Simulation summary

We ran DFT-PBEsol on P in fcc Rh: grain-boundary diffusion, Σ9 (221)[11̄0] symmetric tilt (remark: the same calculation in r2SCAN missed its lab check; may depend on the cell's width) and found that its barrier to phosphorus migration by an interstitial or interstitialcy mechanism along [114̄] is 3.21 eV.